Simulation summary

Compound, Space group, System, Method, Remark, Direct multiphonon capture cross-section at 300 K (hole capture at charge -1) [cm²]
hexagonal lanthanum oxide, P-3m1, "Ni at the La position (Ni_{La}), net spin 3 μB at charge 0 and 2 μB at charge -1", DD-r2SCAN + one-dimensional multiphonon theory with HSE06 coupling, "the host also self-traps holes; from an extrapolated curve; other routes probably dominate; depends on where the coupling is taken; such values missed their lab check badly, and real capture can be far faster", 7.4e-16